DFT results

Within PET-MAD-S 1.6+D3(BJ) (machine-learned potential), Ga₄In₂Te₅Se [No. 8] (+3% (010) biaxial strain) is found to have a strain energy E_s of 7.733 meV atom⁻¹ and a direction-averaged in-plane stress σ_ip (positive for tension) of 1.226 GPa.